| formula | case | theory | remark | result |
|---|---|---|---|---|
| Si-C bond breaking by aqueous F⁻/NH4⁺ etchant in the SiF3-CH3 cluster model of low-k carbon-doped oxide | associative route in 1 M pre-associated etchant with 3 extra explicit solvent waters | PBE0-D3(BJ)/SMD//B3LYP-D4 | this method missed its lab check | Gibbs free energy barrier at 25 °C (largest rise from the reactants or any preceding minimum) 125.6 kJ mol⁻¹; base-10 logarithm of the per-bond Eyring rate in s⁻¹ at 25 °C and a pre-associated etchant concentration of 1 mol L⁻¹ -9.2 |
| the aqueous cleavage of the Si-Br bond of SiH2(SiH3)-Br (a cluster model of silicon after a halogen's etch) by acid hydrolysis with H3O⁺ | 3 further explicit waters, etchant at 1 mol/L, associative path | LC-ωPBE-D3(BJ)/SMD//B3LYP-D4 | this method missed its lab check; rough, as its top isn't a saddle; probably too high, as the hydronium must stay beside the bond | Gibbs free energy barrier at 25 °C (largest rise from the reactants or any preceding minimum) 56.4 kJ mol⁻¹; log10 of the Eyring rate constant per bond (s⁻¹) at 25 °C and 1 M etchant 2.9 |
| Si–O bond scission by OH⁻(aq) in the As-doped oxide cluster model SiF3-OAs(OH)2 | 3 additional explicit water molecules, 1 M etchant, associative pathway, not the lowest path found | ωB97M-V/SMD//B3LYP-D4 | this method missed its lab check | Gibbs free energy barrier at 25 °C (largest rise from the reactants or any preceding minimum) 66.7 kJ mol⁻¹ |
| aqueous cleavage of the In-O bond of In(OH)2(H2O)-OZn(OH)(H2O)2 (a cluster model of an oxide of In, Ga, Zn or Sn, such as IGZO or ITO) by F⁻ | 3 additional explicit waters, etchant concentration 1 mol L⁻¹, via initial coordination of the entering ligand to the metal, not the lowest route located | ωB97M-V/C-PCM//B3LYP-D4 | this method missed its lab check; rough, as a constrained structure stands in for a saddle; the metal has fewer neighbors than in many solids, so may react far more easily than its film; the metal may hold too few waters; ωB97M-V's barriers on metals are below measured ones; forms with a further bridge, which can be much lower, were left out | Gibbs free energy barrier at 25 °C (largest rise from the reactants or any preceding minimum) 46.8 kJ mol⁻¹ |